First-principles data

Br6CaK2Pb in Fm-3m, No. 225 by r2SCAN → calculated direct gap E_g,dir 4.226 eV
C6N6O3 in P21, No. 4, (001) plane strained biaxially by +1.5% by rVV10 → calculated direct gap E_g,dir 2.701 eV